Computed values

Task: estimate the r²SCAN+rVV10 result for Pt(MeCp)Me3 adsorbed on Si(100)-(2×1), with one Cl on each dimer atom (coverage 0.85 × 10¹⁴ cm⁻², molecular state).
Answer: surface deformation energy 0.00 eV, deformation energy of the adsorbate 0.01 eV, adsorbate-slab interaction energy, excluding deformation energies -0.51 eV and nonlocal correlation contribution to the adsorption energy (dispersion) -0.39 eV

Task: estimate the r²SCAN+rVV10 result for HfBr4 adsorbed on OH-terminated amorphous HfO2 (6.7 OH nm⁻²) (coverage 0.84 × 10¹⁴ cm⁻², molecular state) (remark: one small patch, and a learned potential made the glass).
Answer: surface deformation energy 1.54 eV, deformation energy of the adsorbate 1.54 eV, adsorbate-slab interaction energy, excluding deformation energies -5.95 eV, nonlocal correlation contribution to the adsorption energy (dispersion) -0.59 eV, adsorption ΔZPE 0.02 eV and maximum adsorbate vibrational wavenumber (harmonic approximation) 236 cm^-1

Task: estimate the r²SCAN+rVV10 result for WCl5-adsorbed α-quartz SiO2 (0001) surface, 9.7 geminal silanol groups/nm² (coverage 0.70 × 10¹⁴ cm⁻², molecular state).
Answer: surface deformation energy 0.40 eV, deformation energy of the adsorbate 0.50 eV, adsorbate-slab interaction energy, excluding deformation energies -1.89 eV, nonlocal correlation contribution to the adsorption energy (dispersion) -0.44 eV, adsorption ΔZPE 0.02 eV and maximum adsorbate vibrational wavenumber (harmonic approximation) 401 cm^-1

Q: What does r²SCAN+rVV10 give for MoOCl4 adsorbed on OH-terminated amorphous Al2O3 (7.2 OH nm⁻²) (coverage 0.90 × 10¹⁴ cm⁻², molecular state) (remark: one small patch, and a learned potential made the glass; the surface is metastable, as it has a lower form)?
A: The surface deformation energy is 0.24 eV, the deformation energy of the adsorbate is 0.35 eV, the adsorbate-slab interaction energy, excluding deformation energies is -2.19 eV, the nonlocal correlation contribution to the adsorption energy (dispersion) is -0.46 eV, the adsorption ΔZPE is 0.01 eV and the maximum adsorbate vibrational wavenumber (harmonic approximation) is 1030 cm^-1.

Task: estimate the r²SCAN+rVV10 result for hexafluoroacetylacetone (enol) adsorbed on bare β-Ga2O3(010) (coverage 0.73 per nm², intact) (remark: the surface is metastable, as it has a lower form; at best metastable, as a reacted form is lower in r2SCAN+rVV10; a bond of the surface opens).
Answer: surface deformation energy 3.22 eV, deformation energy of the adsorbate 2.54 eV, adsorbate-slab interaction energy, excluding deformation energies -8.29 eV and nonlocal correlation contribution to the adsorption energy (dispersion) -0.57 eV

Q: What does r²SCAN+rVV10 give for CHF3 adsorbed on bare β-Si3N4(0001) (coverage 0.67 per nm², intact) (remark: the surface is metastable, as it has a lower form; at best metastable, as a reacted form is lower in r2SCAN+rVV10)?
A: The surface deformation energy is 0.21 eV, the deformation energy of the adsorbate is 0.62 eV, the adsorbate-slab interaction energy, excluding deformation energies is -1.78 eV, the nonlocal correlation contribution to the adsorption energy (dispersion) is -0.22 eV, the adsorption ΔZPE is 0.01 eV and the maximum adsorbate vibrational wavenumber (harmonic approximation) is 3184 cm^-1.

Task: estimate the r²SCAN+rVV10 result for C2H4 adsorbate on a clean TiO2(101) substrate (anatase phase) (coverage 0.86 × 10¹⁴ cm⁻², molecular state).
Answer: surface deformation energy 0.08 eV, deformation energy of the adsorbate 0.00 eV, adsorbate-slab interaction energy, excluding deformation energies -0.66 eV, nonlocal correlation contribution to the adsorption energy (dispersion) -0.20 eV, adsorption ΔZPE 0.07 eV and maximum adsorbate vibrational wavenumber (harmonic approximation) 3229 cm^-1

Q: What does r²SCAN+rVV10 give for MoOCl4 on clean TiN(100) (coverage 0.86 × 10¹⁴ cm⁻², molecular state) (remark: partly dissociated, with a bond stretched by over 18%)?
A: The surface deformation energy is 1.90 eV, the deformation energy of the adsorbate is 3.99 eV, the adsorbate-slab interaction energy, excluding deformation energies is -12.00 eV, the nonlocal correlation contribution to the adsorption energy (dispersion) is -0.68 eV, the adsorption ΔZPE is 0.02 eV and the maximum adsorbate vibrational wavenumber (harmonic approximation) is 724 cm^-1.

Task: estimate the r²SCAN+rVV10 result for aniline adsorbed on bare Si0.5Ge0.5(100), with buckled dimers (p(2×2)) (coverage 0.82 per nm², intact) (remark: one random arrangement of the alloy).
Answer: surface deformation energy 0.23 eV, deformation energy of the adsorbate 0.10 eV, adsorbate-slab interaction energy, excluding deformation energies -1.93 eV and nonlocal correlation contribution to the adsorption energy (dispersion) -0.33 eV